Compound & Space group & Case & Method & Remark & Result \\
\hline
AlGa$_3$Sb$_4$ & P-43m, No. 215 & - & DFT-PBE & - & calculated occupied-unoccupied gap 0.045 eV; calculated maximum bandgap in the neighbourhood of the Fermi energy 0.280 eV \\
InBPSb & R3m & neutral In vacancy, 28-atom cell & DFT-PBE & - & calculated occupied-unoccupied gap 0.000 eV \\
GaInSb$_2$ & Cm, No. 8 & - & LAK & - & calculated occupied-unoccupied gap 0.049 eV \\
Al$_3$As$_5$Ga$_3$Sb & P3m1, No. 156 & Se on the As site (site 3 of 5), on 1 of 15 sublattice sites & DFT-PBEsol & - & calculated occupied-unoccupied gap 0.000 eV \\
SnS2 & Fd-3m & neutral Sn vacancy, 48-atom cell & HSE06@PBE & - & calculated occupied-unoccupied gap 0.964 eV; net spin magnetic moment per cell 1.997 μB; highest spin magnetic moment among all atomic sites 0.322 μB \\
Si$_9$Sn & Cm, No. 8 & - & DFT-PBE & - & calculated occupied-unoccupied gap 0.000 eV \\
AlGaPSb & Pmm2, No. 25 & neutral Sb-on-Ga antisite defect, 32-site supercell & DFT-PBEsol & - & calculated occupied-unoccupied gap 0.065 eV \\
In$_2$NP & P3m1, No. 156 & Ga on the In site (next to 3 N and 1 P), on 1 of 18 sublattice sites & DFT (LDA) & - & calculated occupied-unoccupied gap 0.000 eV \\
Na$_6$O$_5$Pb & I4mm, No. 107 & - & PBE0 & - & calculated occupied-unoccupied gap 3.172 eV \\
Ga5AlAsSb5 & Cm & Sn substituting for Ga (site 4 of 5), 20% Sn & LAK & - & calculated occupied-unoccupied gap 0.000 eV \\
B$_4$Ga$_2$GeP$_5$ & Cm, No. 8 & middle dopant pair & RPBE+D3 & - & calculated occupied-unoccupied gap 0.000 eV \\
MoSe$_2$ & P6$_3$/mmc, No. 194 & Bi on the Mo site, biaxial ε$_∥$ = -3% on (0001), doping level 1/8 & HSEsol & doubtful: the moment doesn't fit the electron count, so bands are partly filled on this k-mesh & calculated occupied-unoccupied gap 0.000 eV; net spin magnetic moment per cell 2.5 μB; highest spin magnetic moment among all atomic sites 0.231 μB \\
Ge$_5$S$_2$Te$_3$ & Cm, No. 8 & Al on the Ge site (site 5 of 5), 6.67% Al-doped & DFT (LDA) & - & calculated occupied-unoccupied gap 0.000 eV \\
Al$_2$O$_6$PbSn & R3, No. 146 & - & HSE06@PBE & - & calculated occupied-unoccupied gap 2.309 eV \\
Na2LiSbO4 & P-6m2 & neutral Na-on-Li antisite, under -1% of biaxial strain in the (0001) plane (on the ordered crystal's own axes), 32-atom cell & hybrid DFT (HSE06) & - & calculated occupied-unoccupied gap 0.000 eV \\
ClKO$_3$ phase II & - & neutral vacant Cl site, 45-site supercell & PBE0@PBE & - & calculated occupied-unoccupied gap 4.140 eV; net spin magnetic moment per cell 1 μB; highest spin magnetic moment among all atomic sites 0.269 μB \\
GaO$_6$SbSr$_2$ & P4/mbm, No. 127 & neutral vacant O site (next to 1 Ga and 1 Sb), 40-site supercell & DFT (r2SCAN) & - & calculated occupied-unoccupied gap 2.152 eV \\
Ba$_2$GeSe$_2$Te$_2$ & P2$_1$/m, No. 11 & Bi on the Te site (site 2 of 2), on 1 of 8 sublattice sites & DFT-PBE & - & calculated occupied-unoccupied gap 0.117 eV \\
AgO4I & I-42m & Te substituting for I, under -1% of biaxial strain in the (001) plane (on the ordered crystal's own axes), 25% Te & hybrid DFT (HSE06) & - & calculated occupied-unoccupied gap 0.000 eV \\
Ga2Al2AsSb3 & R3m & neutral Ga vacancy (next to 4 Sb), 32-atom cell & PBEsol+D3(BJ) & - & calculated occupied-unoccupied gap 0.000 eV \\
CdO & P4$_2$/mnm, No. 136 & In on the Cd site, on 1 of 16 sublattice sites & BLYP & - & calculated occupied-unoccupied gap 0.000 eV \\
ZrSn2S5Se & P3m1 & Bi substituting for Se, 1 in 4 & r2SCAN+D3(BJ) & - & calculated occupied-unoccupied gap 0.000 eV \\
AlIn$_2$N$_3$ & P3m1, No. 156 & neutral vacant In site (site 1 of 2), 24-site supercell & LAK & - & calculated occupied-unoccupied gap 0.144 eV \\
Ga$_2$La$_3$Mg$_3$Tl & P3, No. 143 & neutral Ga-on-Mg antisite defect, 27-site supercell & DFT-PBE & - & calculated occupied-unoccupied gap 0.000 eV \\
As$_3$In$_4$P & R3m, No. 160 & S on the As site (site 1 of 3), on 1 of 12 sublattice sites & PBE+D3(BJ) & - & calculated occupied-unoccupied gap 0.000 eV \\
PdPtS2 & Pmmm & P substituting for S (next to 1 Pd and 3 Pt), 16.7% P & DFT-PBE & - & calculated occupied-unoccupied gap 0.000 eV \\
AlGa$_2$In$_3$P$_6$ & Cm, No. 8 & Pb on the Ga site (site 2 of 2), on 1 of 6 sublattice sites & DFT-PBEsol & - & calculated occupied-unoccupied gap 0.000 eV \\
zinc-blende InAs & F-43m & Zn substituting for In, 1 in 16 & DFT (LDA) & - & calculated occupied-unoccupied gap 0.000 eV \\
Na3Ag2F5 & Immm & O substituting for F (site 1 of 3), 20% O & AM05 & - & calculated occupied-unoccupied gap 0.000 eV \\
Ge$_3$Si & P6$_3$mc, No. 186 & P on the Ge site (next to 4 Ge), on 1 of 24 sublattice sites & DFT-PBEsol & - & calculated occupied-unoccupied gap 0.000 eV \\
HgZnTe2 & P3m1 & Cl substituting for Te (next to 1 Hg and 3 Zn), 1 in 18 & DFT (LDA) & - & calculated occupied-unoccupied gap 0.000 eV \\
SeTeZn$_2$ & R3m, No. 160 & neutral vacant Zn site (next to 1 Se and 3 Te), 28-site supercell & DFT (LDA) & - & calculated occupied-unoccupied gap 0.000 eV \\